## LaNi3 in R-3m, +1% biaxial strain in the (0001) plane, other dimensions held
CHGNet 0.3.0 (machine-learned potential) results
E(ε) − E(0): 2.351 meV/atom
half-trace of the in-plane stress tensor (compression negative): 2.389 GPa

## SnO in Cmc21, at 6 GPa
LDA results
calculated smallest direct gap: 1.331 eV
measured: SnO (P4/nmm) at ambient pressure: smallest direct gap = 2.5 eV

## barium titanium selenide (BaTiSe3) in #38
GGA-PBE results
heat of formation: -1.42 eV atom⁻¹

## ordered In1.5Al0.5O3 in #146
PBE+D3(BJ) results
remark: without LO-TO splitting
highest phonon wavenumber at q = 0 (without LO–TO splitting): 619 cm-1

## Pd2CsF5 in #74, +0.75% (001) biaxial strain
GGA-PBE results
N(E) within ~0.4 eV of EF: 0.552 states/eV per atom
E(ε) − E(0): 0.317 meV/atom
half-trace of the in-plane stress tensor (compression negative): 0.416 GPa

## tungsten(VI) sulfide (WS3) in #191, at 3 GPa
GGA-PBE results
N(E) within ~0.4 eV of EF: 0.540 states/eV per atom

## ordered InP0.25Sb0.75 in #115
WC results
remark: without LO-TO splitting
highest phonon wavenumber at q = 0 (without LO–TO splitting): 276 cm-1

## Ge2BiSb3Te8 in Pm
GGA-PBEsol results
lattice constant a: 7.339 Å
b lattice parameter: 4.269 Å
cell length c: 13.39 Å
ρ_calc: 7.011 g/cc
average nearest-neighbour interatomic distance: 2.941 Å
conventional-cell β: 100.7 deg

## CuCo2InO4 in C2/m
PET-OMat-S (machine-learned potential) results
V/N: 11.0 Å3/atom

## sodium indate (NaInO2) in #166, +1.6% (0001) biaxial strain
revPBE+D3 results
remark: doubtful
directional harmonic mean hole mass ⟨1/mh*⟩⁻¹: 1.911 m₀

## MnLi2N2 in #164, uniaxial [1-100] strain of +0.75%
GGA-PBEsol results
V/N: 8.2 Å3/atom

## ZrCo2Si2 in #139, uniaxial [001] strain of +1.5%
GGA-PBEsol results
N(E) within ~0.2 eV of EF: 0.487 states/eV per atom
E(ε) − E(0): 2.362 meV/atom
uniaxial stress (tension positive): 4.140 GPa

## ordered Hf0.25Zr0.75S2 in #21
MACE-MPA-0 (machine-learned potential) results
remark: without LO-TO splitting
highest phonon wavenumber at q = 0 (without LO–TO splitting): 355 cm-1

## GaZn4CdOs2 in #166, at 16 GPa
PET-OMAD-S (machine-learned potential) results
V/N: 13.1 Å3/atom

## WTi3Pb3O12 in #146
GGA-PBEsol results
remark: without LO-TO splitting
highest phonon wavenumber at q = 0 (without LO–TO splitting): 873 cm-1

## cubic strontium zirconium trioxide
GW (G₀W₀@LDA) results
calculated energy band gap: 5.08 eV